Computed values

Pca2₁ ZrO2 with 18.8% Al on cation sites, compensated by vacancies on 4.69% of O sites, stress-free, one quasi-random Zr26Al6O61 cell; HSE (remark: the polar phase is strongly distorted); εr^S (static, mean): 26.1; static relative permittivity εr along the long axis a at constant strain: 19.6; b-axis static k value at fixed strain: 27.0; low-frequency dielectric constant along [001], the polar axis, at constant strain: 31.8
Ga-doped monoclinic ZrO2 (P21/c) with Ga on 12.5% of cation sites and charge-compensating vacancies on 3.12% of O sites, clamped to the polar phase's (001) plane at +2% biaxial strain, in its own lowest orientation, one quasi-random Zr28Ga4O62 cell; r²SCAN (remark: not checked against measurements); εr^S (static, mean): 20.6; low-frequency clamped dielectric constant normal to the film, long and twofold axes in-plane: 23.5; mean optical dielectric constant: 4.72; lowest principal static dielectric constant at constant strain: 16.9; median principal value of the static relative permittivity tensor, constant strain: 21.1; highest principal static relative permittivity at constant strain: 23.9
Pca2₁ Hf0.5Zr0.5O2 with 18.8% Er on cation sites, compensated by vacancies on 4.69% of O sites, stress-free, one quasi-random Hf13Zr13Er6O61 cell; DFT-LDA (remark: the polar phase is strongly distorted; a more distorted form of the stress-free polar phase is lower); εr^S (static, mean): 31.3; static relative permittivity εr along the long axis a at constant strain: 21.4; b-axis static k value at fixed strain: 25.2; low-frequency dielectric constant along [001], the polar axis, at constant strain: 47.4
P21/c ZrO2 with 6.25% of the cations replaced by In and 6.25% by Nb, stress-free, one quasi-random Zr28In2Nb2O64 cell; GGA-PBEsol; εr^S (static, mean): 21.5; lowest principal static dielectric constant at constant strain: 17.3; median principal value of the static relative permittivity tensor, constant strain: 22.7; highest principal static relative permittivity at constant strain: 24.5
anatase (TiO2)_8 containing 6 substitutional Ge at Ti positions, one quasi-random cell, stress-free, space group C2/m, the ideal anatase cell's axes a ≤ b, single domain at 0 K and fixed strain; DFT-LDA (remark: the same calculation in r2SCAN+rVV10 missed its lab check); mean static dielectric constant ε0: 14.0; static κ along the a axis: 15.0; b-axis static k value: 16.1; static permittivity parallel to the c axis: 11.0
8-formula-unit CaTiO3 perovskite supercell with 2 La substituted for Ca and 2 Al for Ti, one quasi-random cell, stress-free, space group P1, pseudocubic axes a ≤ b ≤ c, single domain at 0 K and fixed strain; GGA-PBEsol (remark: the same calculation in r2SCAN+rVV10 missed its lab check; the perovskite cell's tilts and polarity may come from its cation order; the cell is polar, so this may be a frozen ferroelectric's response; r2SCAN+rVV10 overestimates undoped CaTiO3's permittivity); mean static dielectric constant ε0: 94.0; static κ along the a axis: 99.6; b-axis static k value: 96.4; static permittivity parallel to the c axis: 86.0
charge-compensated Mn-doped tetragonal HfO2 (P42/nmc) with Mn on 9.38% of cation sites and vacancies on 4.69% of O sites, stress-free, one quasi-random Hf29Mn3O61 cell; r2SCAN+rVV10 (remark: this method missed its lab check; the tetragonal cell is distorted, and is tetragonal only on average); εr^S (static, mean): 24.5; lowest principal static dielectric constant at constant strain: 22.9; median principal value of the static relative permittivity tensor, constant strain: 24.8; highest principal static relative permittivity at constant strain: 25.7
dual cation-doped m-ZrO2 (P21/c) with La on 3.12% and Gd on 3.12% of cation sites and charge-compensating vacancies on 1.56% of O sites, stress-free, one quasi-random Zr30LaGdO63 cell; HSE; εr^S (static, mean): 19.8; lowest principal static dielectric constant at constant strain: 17.0; median principal value of the static relative permittivity tensor, constant strain: 20.7; highest principal static relative permittivity at constant strain: 21.8
Pca2₁ HfO2 with 3.12% Mg on cation sites, compensated by vacancies on 1.56% of O sites, (001) film at -3% biaxial strain, one quasi-random Hf31MgO63 cell; r2SCAN+rVV10 (remark: not checked against measurements); εr^S (static, mean): 19.1; film k value (static, out-of-plane, fixed strain): 21.2; mean optical dielectric constant: 4.69; static relative permittivity εr along the long axis a at constant strain: 16.8; b-axis static k value at fixed strain: 19.4; low-frequency dielectric constant along [001], the polar axis, at constant strain: 21.2
tetragonal (P42/nmc) HfO2 with Sc on 6.25% of the cation sites and compensating vacancies on 1.56% of the O sites, clamped to the polar phase's (111) plane at +1% biaxial strain, in its own lowest orientation, one quasi-random Hf30Sc2O63 cell; GGA-PBEsol (remark: the same calculation in r2SCAN+rVV10 missed its lab check; the tetragonal cell is distorted, and is tetragonal only on average); εr^S (static, mean): 31.6; out-of-plane static dielectric constant (constant strain, fourfold axis ~55° from the surface normal): 33.6; lowest principal static dielectric constant at constant strain: 21.2; median principal value of the static relative permittivity tensor, constant strain: 35.2; highest principal static relative permittivity at constant strain: 38.5
Pca2₁ ZrO2 with 12.5% Fe on cation sites, compensated by vacancies on 3.12% of O sites, stress-free, one quasi-random Zr28Fe4O62 cell; HSE (remark: the polar phase is strongly distorted); εr^S (static, mean): 26.7; static relative permittivity εr along the long axis a at constant strain: 21.1; b-axis static k value at fixed strain: 27.2; low-frequency dielectric constant along [001], the polar axis, at constant strain: 31.7
perovskite compound SrSnO3, (001) film at +1% biaxial strain, space group Pnma, pseudocubic axes a ≤ b, single domain at 0 K and fixed strain; DFT-LDA (remark: not checked against measurements); mean static dielectric constant ε0: 16.5; static dielectric constant perpendicular to the film: 16.4; static κ along the a axis: 16.5; b-axis static k value: 16.5; static permittivity parallel to the c axis: 16.4
Pca2₁ HfO2 with 12.5% Dy on cation sites, compensated by vacancies on 3.12% of O sites, stress-free, one quasi-random Hf28Dy4O62 cell; HSE; εr^S (static, mean): 21.7; static relative permittivity εr along the long axis a at constant strain: 18.8; b-axis static k value at fixed strain: 22.0; low-frequency dielectric constant along [001], the polar axis, at constant strain: 24.4
Pca2₁ HfO2 with 12.5% Sm on cation sites, compensated by vacancies on 3.12% of O sites, stress-free, one quasi-random Hf28Sm4O62 cell; r2SCAN+rVV10; εr^S (static, mean): 22.3; static relative permittivity εr along the long axis a at constant strain: 19.6; b-axis static k value at fixed strain: 22.6; low-frequency dielectric constant along [001], the polar axis, at constant strain: 24.6
monoclinic (P21/c) Hf0.5Zr0.5O2 with Mg on 3.12% of the cation sites and compensating vacancies on 1.56% of the O sites, clamped to the polar phase's (111) plane at +2% biaxial strain, in its own lowest orientation, one quasi-random Zr16Hf15MgO63 cell; r2SCAN+rVV10 (remark: not checked against measurements); εr^S (static, mean): 19.5; out-of-plane static dielectric constant (constant strain, long axis ~55° and twofold axis ~55° from the film normal, normal inside the obtuse angle): 20.5; mean optical dielectric constant: 4.81; lowest principal static dielectric constant at constant strain: 16.6; median principal value of the static relative permittivity tensor, constant strain: 20.5; highest principal static relative permittivity at constant strain: 21.3
tetragonal (P42/nmc) HfO2 doped with Mo on 12.5% of the cation sites and charge-compensating vacancies on 6.25% of the cation sites, stress-free, one quasi-random Hf26Mo4O64 cell; r2SCAN+rVV10 (remark: this method missed its lab check; the tetragonal cell is distorted, and is tetragonal only on average); εr^S (static, mean): 34.5; lowest principal static dielectric constant at constant strain: 20.0; median principal value of the static relative permittivity tensor, constant strain: 37.9; highest principal static relative permittivity at constant strain: 45.6
Al-doped monoclinic Hf0.75Zr0.25O2 (P21/c) with Al on 12.5% of cation sites and charge-compensating vacancies on 3.12% of O sites, stress-free, one quasi-random Hf21Zr7Al4O62 cell; GGA-PBEsol; εr^S (static, mean): 18.3; lowest principal static dielectric constant at constant strain: 15.3; median principal value of the static relative permittivity tensor, constant strain: 18.8; highest principal static relative permittivity at constant strain: 21.0
Pca2₁ HfO2 with 9.38% Ni on cation sites, compensated by vacancies on 4.69% of O sites, stress-free, one quasi-random Hf29Ni3O61 cell; HSE; εr^S (static, mean): 20.7; static relative permittivity εr along the long axis a at constant strain: 17.9; b-axis static k value at fixed strain: 21.5; low-frequency dielectric constant along [001], the polar axis, at constant strain: 22.6
Pca21-phase HfO2 doped with 12.5% Y and 6.25% Ti (cation-site basis) and containing 3.12% compensating O vacancies (O-site basis), stress-free, one quasi-random Hf26Y4Ti2O62 cell; r²SCAN (remark: the polar phase is strongly distorted); εr^S (static, mean): 23.6; static relative permittivity εr along the long axis a at constant strain: 20.3; b-axis static k value at fixed strain: 24.5; low-frequency dielectric constant along [001], the polar axis, at constant strain: 25.9
polar orthorhombic (Pca21) Hf0.5Zr0.5O2 with Ce on 6.25% of the cation sites, (001) film at -3% biaxial strain, one quasi-random Hf15Zr15Ce2O64 cell; r²SCAN (remark: not checked against measurements); εr^S (static, mean): 22.6; film k value (static, out-of-plane, fixed strain): 25.0; mean optical dielectric constant: 5.03; static relative permittivity εr along the long axis a at constant strain: 19.6; b-axis static k value at fixed strain: 23.1; low-frequency dielectric constant along [001], the polar axis, at constant strain: 25.0
polar orthorhombic (Pca21) HfO2 with Ce on 12.5% of the cation sites, with the dopants clustered on neighbouring sites, stress-free, Hf28Ce4O64 cell; r2SCAN+rVV10; εr^S (static, mean): 23.6; static relative permittivity εr along the long axis a at constant strain: 20.8; b-axis static k value at fixed strain: 25.2; low-frequency dielectric constant along [001], the polar axis, at constant strain: 24.9
Hf0.5Zr0.5O2:Ti (Pca2₁, Ti on 6.25% of cation sites), (111) film at -1% biaxial strain, one quasi-random Hf15Zr15Ti2O64 cell; r²SCAN (remark: not checked against measurements); εr^S (static, mean): 24.9; film k value (static, out-of-plane, fixed strain): 25.7; mean optical dielectric constant: 5.00; static relative permittivity εr along the long axis a at constant strain: 21.6; b-axis static k value at fixed strain: 27.1; low-frequency dielectric constant along [001], the polar axis, at constant strain: 26.1
ZrO2 in the tetragonal P42/nmc phase with 12.5% gallium and 12.5% niobium substitution on the cation sublattice, stress-free, one quasi-random Zr24Ga4Nb4O64 cell; HSE (remark: the same calculation in r2SCAN+rVV10 missed its lab check; the tetragonal cell is distorted, and is tetragonal only on average; the cell is held, and may deform if free; linear only in small fields); εr^S (static, mean): 44.9; lowest principal static dielectric constant at constant strain: 18.7; median principal value of the static relative permittivity tensor, constant strain: 55.8; highest principal static relative permittivity at constant strain: 60.2
tetragonal (P42/nmc) Hf0.5Zr0.5O2 with Sc on 3.12% of the cation sites and Ta on 3.12% of the cation sites, stress-free, one quasi-random Hf15Zr15ScTaO64 cell; HSE (remark: the same calculation in r2SCAN+rVV10 missed its lab check; functionals disagree widely); εr^S (static, mean): 74.4; lowest principal static dielectric constant at constant strain: 18.2; median principal value of the static relative permittivity tensor, constant strain: 88.6; highest principal static relative permittivity at constant strain: 116.5
monoclinic (P21/c) HfO2 with Sn on 3.12% of the cation sites, stress-free, one quasi-random Hf31SnO64 cell; r²SCAN; εr^S (static, mean): 17.6; lowest principal static dielectric constant at constant strain: 14.5; median principal value of the static relative permittivity tensor, constant strain: 18.2; highest principal static relative permittivity at constant strain: 20.1
Pca2₁ ZrO2 with 3.12% Ba on cation sites, compensated by vacancies on 1.56% of O sites, (111) film at 0% biaxial strain, one quasi-random Zr31BaO63 cell; r2SCAN+rVV10 (remark: not checked against measurements); εr^S (static, mean): 25.3; film k value (static, out-of-plane, fixed strain): 25.5; mean optical dielectric constant: 5.03; static relative permittivity εr along the long axis a at constant strain: 21.9; b-axis static k value at fixed strain: 26.3; low-frequency dielectric constant along [001], the polar axis, at constant strain: 27.6
polar orthorhombic (Pca21) Hf0.5Zr0.5O2 with La on 6.25% of the cation sites and F on 3.12% of the anion sites, stress-free, one quasi-random Hf15Zr15La2O62F2 cell; DFT-LDA; εr^S (static, mean): 23.4; static relative permittivity εr along the long axis a at constant strain: 20.2; b-axis static k value at fixed strain: 25.4; low-frequency dielectric constant along [001], the polar axis, at constant strain: 24.7
t-Hf0.5Zr0.5O2 (P42/nmc) with 3.12% N on the anion sites and 1.56% compensating O vacancies (per O site), stress-free, one quasi-random Hf16Zr16O61N2 cell; GGA-PBEsol (remark: the same calculation in r2SCAN+rVV10 missed its lab check); εr^S (static, mean): 51.6; lowest principal static dielectric constant at constant strain: 21.1; median principal value of the static relative permittivity tensor, constant strain: 60.6; highest principal static relative permittivity at constant strain: 73.2
P21/c HfO2 with 9.38% of the cations replaced by Si, stress-free, one quasi-random Hf29Si3O64 cell; GGA-PBEsol; εr^S (static, mean): 18.1; lowest principal static dielectric constant at constant strain: 15.6; median principal value of the static relative permittivity tensor, constant strain: 18.1; highest principal static relative permittivity at constant strain: 20.6
tetragonal (P42/nmc) Hf0.5Zr0.5O2 with Y on 12.5% of the cation sites and Ta on 12.5% of the cation sites, stress-free, one quasi-random Hf12Zr12Y4Ta4O64 cell; r²SCAN (remark: the same calculation in r2SCAN+rVV10 missed its lab check); εr^S (static, mean): 43.6; lowest principal static dielectric constant at constant strain: 22.5; median principal value of the static relative permittivity tensor, constant strain: 46.6; highest principal static relative permittivity at constant strain: 61.7
tetragonal (P42/nmc) ZrO2 with La on 6.25% of the cation sites and compensating vacancies on 1.56% of the O sites, with the dopants filling adjacent cation planes in turn, normal to the polar phase's b axis, stress-free, Zr30La2O63 cell; DFT-LDA (remark: the same calculation in r2SCAN+rVV10 missed its lab check; the tetragonal cell is distorted, and is tetragonal only on average); εr^S (static, mean): 35.5; lowest principal static dielectric constant at constant strain: 29.4; median principal value of the static relative permittivity tensor, constant strain: 31.6; highest principal static relative permittivity at constant strain: 45.5
Pca2₁ Hf0.5Zr0.5O2 with 3.12% Ba on cation sites, compensated by vacancies on 1.56% of O sites, (111) film at +3% biaxial strain, one quasi-random Zr16Hf15BaO63 cell; DFT-LDA (remark: not checked against measurements); εr^S (static, mean): 27.3; film k value (static, out-of-plane, fixed strain): 25.3; mean optical dielectric constant: 5.29; static relative permittivity εr along the long axis a at constant strain: 22.8; b-axis static k value at fixed strain: 29.0; low-frequency dielectric constant along [001], the polar axis, at constant strain: 30.2